First-principles data

crystal  space group  case  theory  defect formation enthalpy ΔH_f [eV]
AgLa5Mg4  P4/mmm  neutral interstitial silver, 40-atom cell, from the pure elements  GGA-PBEsol  0.78